Calculated properties

Within r2SCAN, a Zn atom (neighbours O at 1.92, 1.97, 1.99 and 2.04 Å; nearest metal Ga at 2.87 Å; 5.03 Å from the defect) at an O vacancy holding one H (charge 0; as H on metal; the missing O was bonded to 1 Ga and 2 Zn; nearest metals Ga at 1.8 Å, Zn at 1.9 Å, Zn at 1.9 Å, Zn at 3.2 Å and Zn at 3.3 Å) in a-Ga-Zn-O (cation ratio Ga:Zn = 1:5) (remark: not checked against measurements; a learned potential made the glass; it may ionize in a larger cell; the isotropic part lacks core polarization; this form is never the stable one in HSE06) is found to have a Fermi contact term a_iso for ⁶⁷Zn of 17.5 MHz, a principal value of A(⁶⁷Zn) with the smallest magnitude of 16.8 MHz, a ⁶⁷Zn hyperfine principal value (intermediate in magnitude) of 17.0 MHz and a principal ⁶⁷Zn HFCC (largest in magnitude) of 18.8 MHz.
A Zn atom (neighbours O at 1.83, 1.96 and 2.04 Å; nearest metal Ga at 2.67 Å; 1.85 Å from the defect) at an O vacancy (charge +1; the missing O was bonded to 2 In, 1 Ga and 1 Zn; nearest metals Zn at 1.9 Å, Ga at 2.0 Å, In at 2.5 Å, In at 2.7 Å and Ga at 3.2 Å) in In-Ga-Zn oxide (amorphous, 4:1:1 metal atomic ratio) was studied in LAK on r2SCAN geometries (remark: not checked against measurements; a learned potential made the glass; the structure isn't a minimum in HSE06; the isotropic part lacks core polarization; this form is never the stable one in HSE06), where its Fermi contact term a_iso for ⁶⁷Zn equals 98.0 MHz, its principal value of A(⁶⁷Zn) with the smallest magnitude equals 84.0 MHz, its ⁶⁷Zn hyperfine principal value (intermediate in magnitude) equals 92.0 MHz and its principal ⁶⁷Zn HFCC (largest in magnitude) equals 119 MHz.
A Zn atom (neighbours O at 1.95, 1.98, 1.98 and 1.98 Å; nearest metal Zn at 2.96 Å; 3.92 Å from the defect) at an O vacancy (charge +1; the missing O was bonded to 2 Ga and 1 Zn; nearest metals Ga at 1.7 Å, Ga at 1.8 Å, Zn at 2.1 Å, Zn at 3.1 Å and Ga at 3.3 Å) in a-Ga-Zn-O (cation ratio Ga:Zn = 2:1) was studied in LAK on r2SCAN geometries (remark: not checked against measurements; a learned potential made the glass; the isotropic part lacks core polarization; this form is never the stable one in HSE06), where its Fermi contact term a_iso for ⁶⁷Zn equals 18.7 MHz, its principal value of A(⁶⁷Zn) with the smallest magnitude equals 17.7 MHz, its ⁶⁷Zn hyperfine principal value (intermediate in magnitude) equals 17.9 MHz and its principal ⁶⁷Zn HFCC (largest in magnitude) equals 20.6 MHz.